Compound, System, Theory, Remark, Result
carbon-bridged OSG (SiCOH) with bridging CH2:O = 1:3 (model Si32C16O48H32), "reaction Si-C + NH3 → Si-NH2 + H-C of one molecule with one Si-C bond, one bond chosen as representative, 1.85 Å long, coordination 2 O + 2 C at the attacked Si and 2 H + 2 Si at the leaving C, angles to the bond at that C 110°, 110°, 111°", PBE0-D3(BJ) on r2SCAN+rVV10 geometries, the glass is a bond-switching model, calculated HOMO–LUMO gap at Γ of the initial molecule-free cell 7.17 eV; calculated supercell band gap at Γ with the unreacted molecule nearby 7.21 eV; calculated zone-centre energy gap of the cell at the reaction's saddle point 6.36 eV; calculated supercell band gap at Γ in the product state 6.91 eV
"a-Si:H (10% H, H12Si108 cell)", "reaction Si-Si + HF → Si-F + H-Si of one molecule with one Si-Si bond, for a typical Si–Si bond of 2.37 Å, with 4 Si neighbors on the attacked atom and 4 on the leaving atom, whose other bonds make angles of 90°, 96° and 116° with this bond", PBE0-D3(BJ) on r2SCAN+rVV10 geometries, a learned potential made the glass; the highest of 2 saddles, calculated zone-centre energy gap of the cell at the reaction's saddle point 2.27 eV
a-GeS2, "reaction Ge-S + HF → Ge-F + H-S of one molecule with one Ge-S bond, one bond chosen as representative, 2.23 Å long, coordination 4 S at the attacked Ge and 2 Ge at the leaving S, angle at that S 109°", r2SCAN+rVV10, a learned potential made the glass, calculated HOMO–LUMO gap at Γ of the initial molecule-free cell 1.50 eV; calculated supercell band gap at Γ with the unreacted molecule nearby 1.44 eV; calculated zone-centre energy gap of the cell at the reaction's saddle point 1.54 eV; calculated supercell band gap at Γ in the product state 1.49 eV
amorphous SiOCN with 11 at.% H (Si40O40N18C10H14 model), "reaction Si-C + H2 → Si-H + H-C of one molecule with one Si-C bond, one bond selected for low E_product, r = 1.98 Å, θ(Si–C–X) = 101°/102°/140°, nearest neighbors of attacked Si: 3 O and 1 C, of leaving C: 2 H and 2 Si", PBE0-D3(BJ) on r2SCAN+rVV10 geometries, the glass is a bond-switching model, calculated HOMO–LUMO gap at Γ of the initial molecule-free cell 6.46 eV; calculated supercell band gap at Γ with the unreacted molecule nearby 6.50 eV; calculated zone-centre energy gap of the cell at the reaction's saddle point 6.02 eV; calculated supercell band gap at Γ in the product state 6.58 eV
porous OSG (SiCOH) with CH3/Si = 2/3 (Si27C18O45H54 cell), "reaction Si-O + HF → Si-F + H-O of one molecule with one Si-O bond, one site selected for low final-state energy, d(Si–O) = 1.63 Å, ∠Si–O–Si = 138°, attacked Si with 3 O and 1 C neighbors, leaving O with 2 Si", r2SCAN+rVV10, the glass is a bond-switching model, calculated HOMO–LUMO gap at Γ of the initial molecule-free cell 6.33 eV; calculated supercell band gap at Γ with the unreacted molecule nearby 6.28 eV; calculated supercell band gap at Γ in the product state 6.30 eV
a-AlN, "reaction Al-N + HF → Al-F + H-N of one molecule with one Al-N bond, for one 2.09 Å bond chosen for a low-energy transition state, attacked Al bonded to 4 N, leaving N bonded to 4 Al at 107°, 107° and 130° to that bond", r2SCAN+rVV10, a learned potential made the glass; the molecule falls apart with no barrier, calculated supercell band gap at Γ in the product state 2.95 eV
FSG dielectric (SiOF) with [F] = 7 at.% (Si36F8O68), "reaction Si-F + NH3 → Si-NH2 + HF of one molecule with one Si-F bond, at one 1.58 Å bond picked for a low transition state, with the attacked Si bonded to F at 1.58, O at 1.60, O at 1.61 and O at 1.62 Å, and the leaving F to Si at 1.58 Å, the 2nd of 2 such", PBE0-D3(BJ) on r2SCAN+rVV10 geometries, the glass is a bond-switching model; the highest of 2 saddles, calculated zone-centre energy gap of the cell at the reaction's saddle point 8.22 eV
a-HfAl2O5, "reaction Al-O + H2O → Al-OH + H-O of one molecule with one Al-O bond, one typical site: 1.96 Å bond, attacked Al with 6 O neighbors, leaving O with 4 Al neighbors, angles to the bond 92°, 102° and 166°", PBE0-D3(BJ) on r2SCAN+rVV10 geometries, a learned potential made the glass, calculated HOMO–LUMO gap at Γ of the initial molecule-free cell 6.58 eV
amorphous SiO2 (densified), "reaction Si-O + H2O → Si-OH + H-O of one molecule with one Si-O bond, for cleavage of one 1.65 Å bond selected for a low transition-state energy, where the attacked Si has 4 O neighbors and the departing O has 2 Si neighbors, with an Si–O–Si angle of 123°", PBE0-D3(BJ) on r2SCAN+rVV10 geometries, the glass is a bond-switching model, calculated HOMO–LUMO gap at Γ of the initial molecule-free cell 8.34 eV; calculated supercell band gap at Γ with the unreacted molecule nearby 7.73 eV; calculated zone-centre energy gap of the cell at the reaction's saddle point 8.04 eV; calculated supercell band gap at Γ in the product state 8.21 eV
a-Hf2Si2O5N2, "reaction Hf-N + NH3 → Hf-NH2 + H-N of one molecule with one Hf-N bond, at one 2.01 Å bond picked for a low transition state and for a low product, with the attacked Hf bonded to 4 O and 2 N, and the leaving N to 2 Si and 1 Hf at angles of 121° and 138° to the bond", PBE0-D3(BJ) on r2SCAN+rVV10 geometries, a learned potential made the glass, calculated HOMO–LUMO gap at Γ of the initial molecule-free cell 4.85 eV; calculated supercell band gap at Γ with the unreacted molecule nearby 4.95 eV
Si32P4O74 model of phosphosilicate glass with one phosphorus atom per eight silicon atoms, "reaction P=O + HF → P(F)-OH of one molecule with one P=O bond, at one 1.45 Å bond picked for a low product, with the attacked P bonded to 4 O, and the double bond's O to 1 P", PBE0-D3(BJ) on r2SCAN+rVV10 geometries, the glass is a bond-switching model, calculated HOMO–LUMO gap at Γ of the initial molecule-free cell 7.85 eV; calculated supercell band gap at Γ with the unreacted molecule nearby 7.90 eV; calculated zone-centre energy gap of the cell at the reaction's saddle point 7.93 eV; calculated supercell band gap at Γ in the product state 7.91 eV
amorphous ZrO2, "reaction Zr-O + NH3 → Zr-NH2 + H-O of one molecule with one Zr-O bond, at one 2.02 Å bond picked as typical, with the attacked Zr bonded to 7 O, and the leaving O to 3 Zr at angles of 107° and 145° to the bond", PBE0-D3(BJ) on r2SCAN+rVV10 geometries, a learned potential made the glass; the attacked bond doesn't fully break, calculated zone-centre energy gap of the cell at the reaction's saddle point 5.72 eV; calculated supercell band gap at Γ in the product state 5.62 eV
a-Si2N2O, "reaction Si-N + HF → Si-F + H-N of one molecule with one Si-N bond, at one 1.76 Å Si–N bond selected for a low-energy product, attacked Si coordinated by 2 O and 2 N, leaving N by 3 Si at 116° and 130° to that bond", PBE0-D3(BJ) on r2SCAN+rVV10 geometries, a learned potential made the glass; the molecule splits at another bond first; the attacked bond doesn't fully break, calculated supercell band gap at Γ in the product state 5.66 eV
hydrogenated a-SiC containing 42 atom % H (Si40C44H60 supercell), "reaction Si-CH3 + HCl → Si-Cl + CH4 of one molecule with one Si-CH3 bond, at one 1.87 Å bond picked for a low transition state, with the attacked Si bonded to 1 H and 3 C, and the leaving C to 3 H and 1 Si at angles of 107°, 112° and 114° to the bond", PBE0-D3(BJ) on r2SCAN+rVV10 geometries, the glass is a bond-switching model, calculated HOMO–LUMO gap at Γ of the initial molecule-free cell 4.32 eV; calculated supercell band gap at Γ with the unreacted molecule nearby 4.33 eV; calculated zone-centre energy gap of the cell at the reaction's saddle point 3.53 eV; calculated supercell band gap at Γ in the product state 4.30 eV
borophosphosilicate glass (BPSG) with 3 B and 2 P atoms per 14 Si atoms (Si28B6P4O75 cell), "reaction P-O + HF → P-F + H-O of one molecule with one P-O bond, at a single typical bond 1.56 Å long, where the attacked phosphorus has 4 P–O bonds and the leaving oxygen has 1 O–P and 1 O–Si bonds 151° apart", PBE0-D3(BJ) on r2SCAN+rVV10 geometries, the glass is a bond-switching model; the highest of 3 saddles; the H passes by way of another atom; a higher saddle may lie on the way, calculated zone-centre energy gap of the cell at the reaction's saddle point 7.56 eV
a-Zn2SiO4, "reaction Si-O + HF → Si-F + H-O of one molecule with one Si-O bond, at one 1.64 Å bond between the attacked Si (bonded to 4 O) and the leaving O (bonded to 1 Si and 2 Zn, at 108° and 125° to the bond), selected for its low transition state", PBE0-D3(BJ) on r2SCAN+rVV10 geometries, a learned potential made the glass; a higher saddle may lie on the way, calculated zone-centre energy gap of the cell at the reaction's saddle point 4.76 eV